compound & symmetry & case & observed & theory & remark & result \\
\hline
TlGeRuO6 & P312 & - & - & r2SCAN with spin–orbit coupling & - & orbital moments (spins along [0.05 0 1], Ru) -0.017 μB; orbital moments (spins along [0.05 0 1], O) 0.004 μB; orbital moments (spins along [1 0 −0.05], Ru) -0.010 μB \\
Zn$_{9}$AuRu$_{2}$ & P4/mmm & 197Au Mössbauer resonance & - & r2SCAN & - & quadrupole splitting (Au) 0.05 mm/s \\
GaZr$_{5}$ & P4/mmm & - & - & r2SCAN & - & electrons outside the atoms per formula unit 0.05 \\
Sc5Pd4Au & P4/mmm & 197Au Mössbauer spectrum & - & r2SCAN & - & quadrupole splitting (Au) -0.14 mm/s; field gradient Vzz (Au) -1.31 ×10²¹ V/m²; field gradient's asymmetry (Au) 0.00 \\
Sn$_{3}$Rh$_{9}$Y$_{3}$Si$_{2}$ & P$\bar{6}$2m & hole-type charge carriers & - & HSE06 with spin–orbit coupling & - & Seebeck coefficient at 900 K (doping 1e+20 per cm³) -9 μV/K \\
Ag(001) on SiO2(111) (α-cristobalite structure) & - & - & Ag on SiO2: work of adhesion 0.174 J/m² (1373 K, liquid metal, in He-5%H2, sessile drop) & r2SCAN+rVV10 & this method failed a lab check: a work of adhesion's change between two substrates & work of separation 0.28 J/m²; work of adhesion (at most twice the metal's surface energy) 0.28 J/m²; contact angle 142 degrees \\
ZnIrSc$_{2}$ & P4/mmm & - & - & r2SCAN & - & quadrupole coupling size (Ir) 136 MHz; highest NQR line (Ir) 68.2 MHz \\
Pd(111) on LiAlO2(100) (γ-LiAlO2 structure) & - & - & - & r2SCAN+rVV10 & - & spacing 2.13 Å \\
Pt$_{2}$PdNi & R$\bar{3}$m & - & - & r2SCAN with spin–orbit coupling & - & magnetic anisotropy constant 5.28 MJ/m³; magnetic anisotropy energy 1.9 meV per magnetic atom; magnetic anisotropy field 35 T; magnetic hardness parameter 6.70; bound on the energy product 29 kJ/m³ \\
BaSiP$_{2}$O$_{8}$ & C2/m & point defect Pr$_{Ba}$ & - & r2SCAN with HSE06 band edges & 4f levels left out & transition level above valence band (+1/0) 5.47 eV; transition level below conduction band (+1/0) 1.92 eV; transition level above valence band (0/-1) 6.27 eV; transition level below conduction band (0/-1) 1.13 eV; transition level above valence band (-1/-2) 6.61 eV; transition level below conduction band (-1/-2) 0.79 eV \\
AlFe$_{8}$Ti$_{3}$ & R3m & - & - & r2SCAN with spin–orbit coupling & - & magnetic anisotropy constant -0.052 MJ/m³; magnetic anisotropy energy -0.0064 meV per magnetic atom \\
BaGeTeO$_{6}$ & P312 & point defect O$_{i}$ & - & r2SCAN with HSE06 band edges & - & transition level above valence band (-1/-2) 4.93 eV; transition level below conduction band (-1/-2) 0.10 eV \\
MgBa$_{2}$Si$_{2}$O$_{7}$ & C2/c & point defect Ba$_{Mg}$, in the growth regime where the defect forms most readily & - & r2SCAN with HSE06 band edges & - & formation energy with Fermi level at valence band top (charge +1) 0.89 eV; formation energy with Fermi level at valence band top (charge 0) 1.99 eV; formation energy with Fermi level at valence band top (charge -1) 8.64 eV \\
Bi$_{4}$AgF$_{13}$ & I$\bar{4}$ & point defect O$_{F}$, 2c site (0, 0.5, 0.25), most favorable growth conditions for this defect & - & r2SCAN with HSE06 band edges & further charges may be stable & formation energy with Fermi level in mid gap 0.22 eV \\
LiGeBO$_{4}$ & I$\bar{4}$ & point defect Sb$_{Ge}$, in the growth regime where the defect forms most readily & - & r2SCAN with HSE06 band edges & further charges may be stable & formation energy with Fermi level at valence band top (charge +1) -1.72 eV; formation energy with Fermi level at valence band top (charge 0) 2.26 eV; formation energy with Fermi level at valence band top (charge -1) 6.21 eV \\
F-terminated diamond (111) contacted by TaN & - & - & - & r2SCAN & - & interface energy -4.67 J/m² \\